{"formula": "the reaction CHCHC* → CHC* + CH* on Al/Cu-terminated η2-CuAl(001) (axes b < c < a)", "xc": "rev-vdW-DF2", "remark": "the surface itself rearranges; a much lower path may exist", "C-C distance in the transition state (breaking bond) [Å]": 1.96, "magnitude of the transition state's imaginary frequency (rigid slab) [cm-1]": 187, "net Bader charge on the adsorbate in the transition state [e]": -3.22, "zero-point correction to the forward barrier [eV]": -0.10}